Simulation summary

crystal & symmetry & method & DOS near E$_{F}$ (about ±0.4 eV) [states/eV per atom] & spin polarization ratio near the Fermi energy [%] & largest on-site spin moment [Bohr magnetons] \\
\hline
tetragonal TiW$_{3}$Co$_{8}$ & P$\bar{4}$m2 & HSE12 & 0.359 & -4.96 & 2.325 \\